Simulation summary

Q: What does HSE06 hybrid DFT give for the (100) surface of Pt2Ni5 (C2/m) (7.9 Å film)?
A: The calculated band gap is 0.00 eV.

Q: What does HISS give for Mg$_{9}$AlPd$_{4}$Cu$_{2}$ intermetallic (P1, triclinic) (closely spaced dopants)?
A: The average DOS within approximately ±0.4 eV of the Fermi level is 0.272 states/eV per atom.

Q: What does rev-vdW-DF2 give for CNbSe$_{2}$Ta (P3m1, trigonal)?
A: The calculated band gap is 0.00 eV.

Q: What does HSE06 hybrid DFT give for neutral interstitial H in Ba$_{3}$Sc$_{2}$NbO$_{9}$ (barium scandium niobium oxide) (P-3m1, trigonal) (supercell size: 30 atoms, reference: pure elements) (remark: doubtful: it includes the strain energy of another functional's geometry)?
A: The ΔE$_{f}$ is -2.38 eV.

Q: What does GGA-PBEsol give for ZrWCoSi$_{2}$ (zirconium tungsten cobalt silicide) (I-4m2, tetragonal)?
A: The ΔH$_{f}$ is -0.42 eV/atom.

Task: estimate the r2SCAN meta-GGA result for the neutral Co vacancy (next to 12 Co) in Co$_{7}$Cu intermetallic (Fm-3m, cubic) (32-atom supercell, Cu-rich conditions).
Answer: ΔE$_{f}$ 1.59 eV

Q: What does SOGGA give for a neutral Cl vacancy (2-fold site) in PbCdOCl2 (P21/c) (40-atom cell)?
A: The net spin magnetization integrated over the cell is 1.003 μB and the largest atomic spin magnetic moment is 0.165 μB.

Task: estimate the SevenNet-l3i5 (machine-learned potential) result for the (010) surface of La5P4As (Immm) (12.0 Å film).
Answer: surface energy 0.62 J m-2

Q: What does HSE06 hybrid DFT give for a (10-10)-oriented surface of Ca$_{3}$ZnAl$_{3}$Ge$_{2}$ (calcium zinc aluminum germanide) (P-62m, hexagonal) (12.1 Å thick layer)?
A: The calculated band gap is 0.00 eV.

Q: What does WC give for In substituting for Nb in Sr2AlNbO6 (Fm-3m) (1 in 4) (remark: doubtful: it includes the strain energy of another functional's geometry)?
A: The ΔE$_{sub}$ is 8.91 eV.

Q: What does HISS give for substitutional Mo on the Si site (site 1 of 3) in 6H-CSi (P6$_{3}$mc, hexagonal) (dopant: Mo, 4.17%) (remark: doubtful)?
A: The calculated widest gap in the density of states around E$_{F}$ is 1.542 eV.
In experiments on undoped CSi (6H, P63mc), the band gap is 3.0 eV (300 K).

Task: estimate the GGA-PBEsol result for a (10-10)-oriented surface of Co$_{2}$AlSi$_{2}$ (cobalt aluminum silicide) (P-3m1, trigonal) (6.7 Å thick layer).
Answer: average DOS within approximately ±0.2 eV of the Fermi level 0.505 states/eV per atom

Q: What does r2SCAN meta-GGA give for a (11-20)-oriented surface of Ta$_{3}$C$_{2}$ (tantalum carbide) (R-3m, rhombohedral) (9.4 Å thick layer)?
A: The vacuum work function is 3.59 eV.

Q: What does GGA-PBEsol give for a (100)-oriented surface of FeHgO (iron mercury oxide) (C2/m, monoclinic) (4.3 Å thick layer)?
A: The near-E$_{F}$ spin polarization is -54.79 % and the largest atomic spin magnetic moment is 2.452 μB.

Q: What does GGA-PBEsol give for the neutral Ga vacancy (site 1 of 3) in Y$_{2}$CoNi$_{3}$Ga$_{4}$ intermetallic (P-4m2, tetragonal) (supercell size: 30 atoms, reference: pure elements)?
A: The ΔE$_{f}$ is 1.71 eV.

Q: What does GGA-PBEsol give for the GeMg$_{2}$N$_{4}$Si(110) surface (Pmn2$_{1}$, orthorhombic) (8.4 Å thick layer)?
A: The surface energy is 1.62 J m-2.

Q: What does r2SCAN meta-GGA give for Sr$_{2}$AgZn intermetallic (P4/mmm, tetragonal)?
A: The ΔH$_{f}$ is -0.19 eV/atom.

Task: estimate the PBEsol+DMFT result for a (110)-oriented surface of Hf$_{5}$TaFe$_{4}$ intermetallic (P4/mmm, tetragonal) (4.4 Å thick layer).
Answer: largest persistent d-electron local moment in the paramagnet 0.510 μB, largest instantaneous d-shell moment m$_{inst}$ 1.796 μB and quasiparticle mass enhancement factor m*/m$_{b}$ 1.332

Task: estimate the MACE-MPA-0+D3(BJ) (machine-learned potential) result for the neutral As vacancy (6-fold site) in Ca$_{2}$CdAs$_{2}$ (calcium cadmium arsenide) (Cmc2$_{1}$, orthorhombic) (supercell size: 30 atoms, reference: pure elements).
Answer: ΔE$_{f}$ 2.37 eV

Task: estimate the r2SCAN meta-GGA result for a neutral Y vacancy (16-fold site) in Y3Fe2Co6Ni (C2/m) (36-atom cell).
Answer: average DOS within approximately ±0.4 eV of the Fermi level 0.804 states/eV per atom, near-E$_{F}$ spin polarization -54.92 %, net spin magnetization integrated over the cell 40.98 μB and largest atomic spin magnetic moment 2.886 μB

Q: What does DFT-LDA give for the (110) surface of Ag4Cu (P4/mmm) (8.1 Å film)?
A: The calculated band gap is 0.00 eV.

Q: What does HSE06 hybrid DFT give for Ga substituting for In in BaInSnH (P3m1) (25% Ga)?
A: The calculated widest gap in the density of states around E$_{F}$ is 0.695 eV and the calculated energy of the lowest unoccupied state relative to the highest occupied state is 0.695 eV.

Task: estimate the r2SCAN+D4+SOC result for a (100)-oriented surface of LaAuZn$_{2}$In intermetallic (I-4m2, tetragonal) (6.5 Å thick layer) (remark: doubtful).
Answer: average DOS within approximately ±0.2 eV of the Fermi level 0.708 states/eV per atom

Task: estimate the r2SCAN meta-GGA result for a (010)-oriented surface of Ca$_{3}$Al$_{2}$Si$_{2}$ (calcium aluminum silicide) (Immm, orthorhombic) (8.9 Å thick layer).
Answer: average nearest-neighbor distance 2.710 Å, slab thickness between the outermost nuclei 6.900 Å and closest atom–atom distance 2.437 Å